DFT results

formula	theory	remark	length of the breaking Nb-O bond in the transition state [Å]	net atomic Bader charges summed over the adsorbate in the transition state [e]	ΔE_ZPE‡ for the forward reaction [eV]
the reaction Nb(CH3O)5* → Nb(CH3O)4* + CH3O* on Si-terminated NbSi2(10-12)	rev-vdW-DF2	the saddle has no imaginary mode on a rigid slab	2.84	-1.73	-0.02